Computed values

LuFe2GeC [Cmcm] was studied in DFT-PBE, where its net magnetic moment μ equals 0.00 μB/atom.
A two-dimensional (2D) nanosheet of AlFeP2S6 was studied in DFT-PBE, where its net magnetic moment μ equals 0.30 μB/atom.
Re2MnO6 [P4_2/mnm, no. 136] was studied in PBE+U, where its net magnetic moment μ equals 0.48 μB/atom.
BaCoSO [Cmcm] (+1% biaxial strain in the (100) plane) was studied in DFT-PBE, where its net magnetic moment μ equals 0.75 μB/atom.